Computed values

Task: estimate the DFT-LDA result for Cs2MgTiTe4 in I-42m, No. 121 (remark: doubtful).
Answer: directionally averaged hole effective mass (harmonic mean) 1.330 mₑ

Task: estimate the PET-OMat-S (machine-learned potential) result for HfCoNiSi3 in R3m (at 2 GPa).
Answer: atomic volume 14 Å³/atom

Q: What does r2SCAN meta-GGA give for In2Al2AsN3 in P3m1, No. 156?
A: The atomic volume is 16 Å³/atom.

Task: estimate the DFT (PBEsol) result for double perovskite MgLa2GeO6 (uniaxial [11-20] strain of +3%).
Answer: static dielectric constant ε_0 28

Task: estimate the r2SCAN meta-GGA result for IrCu2Al in F-43m, No. 216.
Answer: atomic volume 13 Å³/atom

Task: estimate the PET-OMAD-S (machine-learned potential) result for TiMoN in Pmn21, No. 31.
Answer: E_form -1.1 eV/atom

Task: estimate the mBEEF result for ruthenium aluminide in P4mm, No. 99.
Answer: DOS within ~0.2 eV of E_F 0.661 states/eV per atom

Task: estimate the HSE03 result for InAlPSb in Pmm2, No. 25.
Answer: calculated band-gap energy 0.7 eV